Computed values

Within DFT-r2SCAN, NbVMoO8 in Cm, #8 is found to have an electron effective mass m* of 1.21 m0.
Cs4BiTaCl12 in R-3m, #166 was studied in PBE+D3(BJ) (remark: doubtful), where its electron effective mass m* equals 3.80 m0.